compound; case; theory; remark; ⁷¹Ga quadrupolar coupling constant C_Q [MHz]; electric-field-gradient (EFG) asymmetry η
amorphous indium gallium oxide with an atomic In:Ga ratio of 1:5; "Ga atom (bonded to 4 O; 2.47 Å from the defect) at interstitial H (charge +1; as a hydroxyl; nearest metals Ga at 2.4 Å, Ga at 2.5 Å, In at 2.5 Å, Ga at 2.7 Å and Ga at 3.3 Å)"; r2SCAN meta-GGA; "such values missed their lab check; a learned potential made the glass"; 12.0; 0.40